Calculated properties

Q: What does r2SCAN+D3(BJ)-ATM give for trigonal Ru$_3$CuAl$_2$ (P$\bar{3}$m1) (remark: doubtful: it includes the strain energy of another functional's geometry)?
A: The ΔE$_f$ is -0.31 eV atom⁻¹.

Task: estimate the r2SCAN result for CeFe2P2 (I4/mmm).
Answer: ΔE$_f$ -0.87 eV atom⁻¹

Task: estimate the LDA result for monoclinic In$_4$Pb$_3$GeTe$_4$ (Pm) (remark: doubtful: it includes the strain energy of another functional's geometry).
Answer: ΔE$_f$ -0.06 eV atom⁻¹

Q: What does PBEsol give for monoclinic MgBrAt (C2/m) (remark: doubtful: it includes the strain energy of another functional's geometry)?
A: The ΔE$_f$ is -1.33 eV atom⁻¹.

Task: estimate the r2SCAN result for monoclinic Ba$_2$Pd$_2$Se$_3$S (Pm).
Answer: ΔE$_f$ -1.38 eV atom⁻¹

Task: estimate the SevenNet-l3i5 (machine-learned potential) result for monoclinic CoRh$_3$Pt$_2$Al$_8$ (Cm).
Answer: ΔE$_f$ -0.89 eV atom⁻¹

Task: estimate the PBEsol+D3(BJ) result for tetragonal Ca$_3$PClI$_2$ (P4/mmm).
Answer: ΔE$_f$ -1.91 eV atom⁻¹

Q: What does r2SCAN give for cubic Ca$_{12}$SnSi$_3$O$_4$ (Im$\bar{3}$m)?
A: The ΔE$_f$ is -1.68 eV atom⁻¹.

Task: estimate the LDA result for tetragonal Co$_2$Ni$_3$Si$_{10}$ (I4/mmm) (remark: doubtful: it includes the strain energy of another functional's geometry).
Answer: ΔE$_f$ -0.56 eV atom⁻¹

Q: What does GAM give for orthorhombic BaZnO$_2$ (Pna2$_1$) (remark: doubtful: it includes the strain energy of another functional's geometry)?
A: The ΔE$_f$ is -1.73 eV atom⁻¹.

Q: What does HSE06 give for tetragonal Sc$_4$RuZn (P4/mmm) (remark: doubtful: it includes the strain energy of another functional's geometry)?
A: The ΔE$_f$ is -0.44 eV atom⁻¹.

Task: estimate the AM05 result for hexagonal Hf$_3$Pd$_2$In$_3$ (P$\bar{6}$2m) (remark: doubtful: it includes the strain energy of another functional's geometry).
Answer: ΔE$_f$ -0.47 eV atom⁻¹

Task: estimate the HSE06 result for tetragonal MgYScPd$_3$ (I4/mmm).
Answer: ΔE$_f$ -0.96 eV atom⁻¹

Q: What does HSE06 give for Ba2Cu2Cr2TeS5 (Pm) (remark: doubtful: it includes the strain energy of another functional's geometry)?
A: The ΔE$_f$ is -1.20 eV atom⁻¹.

Task: estimate the PET-MAD-S 1.6 (machine-learned potential) result for orthorhombic RbAu$_2$PSe$_4$ (I222).
Answer: ΔE$_f$ -0.45 eV atom⁻¹

Q: What does LDA give for monoclinic Cu$_2$ZnSiSSe$_3$ (Cm) (remark: doubtful: it includes the strain energy of another functional's geometry)?
A: The ΔE$_f$ is -0.43 eV atom⁻¹.

Task: estimate the r2SCAN result for triclinic SrAs$_2$Se$_4$ (P1).
Answer: ΔE$_f$ -0.72 eV atom⁻¹

Q: What does PET-MAD-S 1.6 (machine-learned potential) give for tetragonal La$_3$AuGa$_2$ (P4/mmm)?
A: The ΔE$_f$ is -0.69 eV atom⁻¹.

Task: estimate the SevenNet-l3i5 (machine-learned potential) result for orthorhombic CrMoC (Ima2).
Answer: ΔE$_f$ 0.05 eV atom⁻¹

Q: What does HSE06 give for orthorhombic Sr$_2$HfS$_4$ (Pbam)?
A: The ΔE$_f$ is -2.09 eV atom⁻¹.

Task: estimate the PBEsol result for tetragonal YbZn$_{11}$ (I4$_1$/amd).
Answer: ΔE$_f$ -0.19 eV atom⁻¹

Task: estimate the rev-vdW-DF2 result for monoclinic TaSn$_3$S$_6$Se$_2$ (Pm).
Answer: ΔE$_f$ -0.60 eV atom⁻¹

Q: What does MACE-MPA-0 (machine-learned potential) give for a 2D sheet of plumboselite (Pb$_3$SeO$_5$) (Cmc2$_1$) (1 monolayer) (remark: doubtful: it includes the strain energy of another functional's geometry)?
A: The ΔE$_f$ is -1.16 eV atom⁻¹.

Q: What does optB88-vdW give for LiCu2Si (Fm-3m) (remark: doubtful: it includes the strain energy of another functional's geometry)?
A: The ΔE$_f$ is -0.17 eV atom⁻¹.